Calculations on a substitutional silver impurity at the zinc site in Mg₂ZnS₃ (space group Immm) (1/5 substitution) with DFT-PBE yield a lattice parameter a of 3.682 Å, a lattice parameter b of 5.234 Å, a lattice constant c of 11.03 Å, a mean distance between the dopant and its 6 nearest neighbours of 2.677 Å and a volume change per atom of 1.519 %.
With r2SCAN+D3(BJ)-ATM, we obtain for ThGe2 (space group Cmmm) (remark: doubtful: it includes the strain energy of another functional's geometry) a formation energy per atom of -0.69 eV/atom.
With PBE+D3(BJ), we obtain for a 2D slab of Bi₃Se₄ (space group R-3m) (1L nanosheet) an avg. NN distance rNN of 2.904 Å, a thickness d from the bottommost to the topmost atom of 10.02 Å and a lattice parameter a of 4.292 Å.
With PBE0@PBE, we obtain for a 2D slab of Bi₃SbSe₃Te₃ (space group Pm) (1L nanosheet) a calculated band-gap energy of 2.00 eV.
Calculations on the (11-20) facet of ordered Sn₀.₂₅Si₀.₇₅ (space group R3m) (hydrogen-terminated film, 12.2 Å thick) with DFT-PBE yield a z_max − z_min of the non-H nuclei in the slab of 10.53 Å and a d_min (non-H atoms only) of 2.364 Å.
Calculations on the (10-10) surface of cinnabar-type CdTe (space group P3221) (9.3 Å film) with DFT-PBEsol yield an ionization potential of 5.01 eV. In experiments on CdTe (F-43m), the ionisation energy is 5.7 eV.
With GFN1-xTB (tight binding), we obtain for Ag4BrCl3 (space group Pm-3m) an average volume per atom of 22.6 Å3/atom.
With DFT-PBEsol, we obtain for NbWSi4 (space group P21/m) a lattice parameter a of 4.598 Å, a lattice parameter b of 4.569 Å, a lattice constant c of 7.932 Å, a mass density of 7.754 g/cm³, an avg. NN distance rNN of 2.629 Å and an interaxial angle β in the conventional cell of 90.50 °.